We ran HSE06 on the (100) facet of triclinic copper tungstate (No. 2) (4.6 Å thick film) (remark: not the ground state) and found that its surface energy is 2.78 J/m2. We ran EAM (force field) on the (10-10) surface of Nb (P63/mmc) (4.7 Å film) and found that its surface energy is 1.57 J/m2. Experiment gives Nb (Im-3m) a mean surface energy of 2.1 J/m² (high temperature, printed temperature unit doubtful). When the (100) facet of Ga$_{5}$PSb$_{4}$ (No. 44) (4.2 Å thick film) is calculated with HSE06, the ionization energy is 5.38 eV. We ran PBEsol on the (100) facet of Mn$_{3}$Al$_{2}$B$_{2}$ (No. 65) (4.3 Å thick film) and found that its mean distance to the nearest neighbour is 2.124 Å, its distance between the film's outermost nuclei is 3.277 Å and its shortest distance between two atoms is 1.754 Å. We ran PBEsol+D3(BJ) on KAlSe2 (C2/c) and found that its energy of formation is -1.15 eV/atom. We ran PBEsol on a (100)-oriented film of SrPd$_{4}$Si$_{4}$ (thickness ≈ 8 Å, indices referred to the ordered cell, Ni substituted for the outermost Pd) and found that its density of states within about 0.2 eV of the Fermi level is 0.338 states/eV per atom. We ran r2SCAN+rVV10 on NbCo$_{4}$Ni (No. 216) and found that its density of states within about 0.4 eV of the Fermi level is 1.068 states/eV per atom, its spin polarisation near the Fermi level is -59.00 % and its largest spin moment on one atom is 1.753 μB. We ran HISS on the point defect N$_{O}$ (next to 2 Cu and 2 Mg) in MgCu$_{2}$O$_{4}$ (No. 74) (N doping level: 6.25%) (remark: doubtful) and found that its net spin moment of the cell is 9.003 μB. When a (11$\bar{2}$0)-oriented film of Ba$_{2}$MgAu$_{6}$Al (thickness ≈ 10 Å, indices referred to the ordered cell, Cu substituted for the outermost Au) is calculated with PBEsol, the work function is 3.84 eV. We ran BEEF-vdW on the (101) facet of Ag$_{9}$Cu (No. 83) (10.1 Å thick film) and found that its calculated band gap is 0.00 eV. When the (110) surface of RuCuAl2 (Fm-3m) (6.3 Å film) is calculated with r2SCAN, the surface energy is 1.57 J/m2. We ran HSE12 on a (110)-oriented film of HfFeRhAl (≈9 Å thick, Al → In substitution at the outermost Al sites) and found that its density of states within about 0.2 eV of the Fermi level is 0.194 states/eV per atom, its spin polarisation near the Fermi level is 33.37 % and its largest spin moment on one atom is 2.616 μB. When Ba$_{2}$Cu$_{4}$Zn$_{5}$ (No. 12) is calculated with r2SCAN, the volume is 20.2 Å³/atom. When InGa$_{3}$TeSe$_{3}$ (No. 156) is calculated with r2SCAN+D3(BJ), the lattice constant a is 3.901 Å and the lattice constant c is 16.65 Å. When the (100) surface of MgY4Te5 (I4/m) (9.6 Å film) is calculated with HSE06, the work function is 3.05 eV. We ran PBEsol on the point defect Ga$_{Ni}^{×}$ in MnRhNiGa (No. 216) (pure-element reservoirs, 32-atom supercell) and found that its defect formation energy is 0.89 eV. When the point defect Li$_{i}^{×}$ in Ag$_{2}$CuInS$_{4}$ (No. 82) (pure-element reservoirs, 32-atom supercell) is calculated with r2SCAN-L (remark: doubtful: it includes the strain energy of another functional's geometry), the defect formation energy is -2.06 eV. We ran HSE06@PBE on the (100) facet of GaAlN$_{2}$ (No. 29) (13.6 Å thick film) and found that its electron affinity is 3.05 eV. We ran r2SCAN on the (110) facet of beta-Sr$_{2}$GeN$_{2}$ (9.7 Å thick film) and found that its mean distance to the nearest neighbour is 2.123 Å, its distance between the film's outermost nuclei is 9.073 Å and its shortest distance between two atoms is 1.823 Å. When TiFeCuAl (No. 216) is calculated with r2SCAN (remark: doubtful: it includes the strain energy of another functional's geometry), the energy of formation is -0.21 eV/atom. We ran OFR2 on the point defect Ca$_{i}^{×}$ in Ca$_{6}$VO$_{8}$ (No. 139) (supercell of 30 atoms) and found that its spin polarisation near the Fermi level is 99.99 %, its net spin moment of the cell is 4 μB and its largest spin moment on one atom is 1.858 μB. We ran r2SCAN+SOC on a substitutional barium impurity at the thorium site in Al<sub>2</sub>C<sub>3</sub>Th<sub>2</sub> (Pnnm) (substituted fraction x = 1/8) and found that its substitution energy is 3.53 eV. When ScInGaCrO$_{6}$ (No. 146) is calculated with HSE06, the bulk modulus is 208 GPa. We ran r2SCAN on Ga substituting for Cd (site 4 of 4) in Cd4ZnS5 (Cm) (1 in 12) and found that its lattice constant a is 7.055 Å, its lattice constant b is 4.076 Å, its lattice constant c is 16.91 Å, its mean distance from the doped site to its 4 nearest neighbours is 2.333 Å and its change in volume per atom is -0.424 %.